Calculated properties

(0001) face of wurtzite-structure ZnO after hydroxylation, carrying 5.6 OH bridges per nm², N atom (in C4H12GaN2; bonded to 2 C and Ga) of the adsorbed product of the step O-H* + Ga(NMe2)3 → O-Ga(NMe2)2* + HNMe2, adsorption density 0.92 nm⁻²; r2SCAN+rVV10 (remark: the slab has an unscreened polarization field; the product may have lower forms); internuclear distance of the nitrogen-carbon bond: 1.44 Å; internuclear distance of the nitrogen-gallium bond: 1.85 Å; height along the surface normal, measured from the adsorbate-free slab's topmost heavy atom: 3.3 Å